DFT results

Within r²SCAN, cleavage along a (0001) plane decorated with H interstitials in Ru [No. 194] (H at the cleaved surface after relaxation, H areal density 5.26 nm⁻², i.e. 1 per 3 in-plane primitive cells, uncharged cell, interlayer spacing 2.13 Å at the cut) is found to have a Bader charge on H of -0.27 e, a minimum H-Ru distance of 1.899 angstrom and a height h_H above the highest host surface atom of 1.06 angstrom.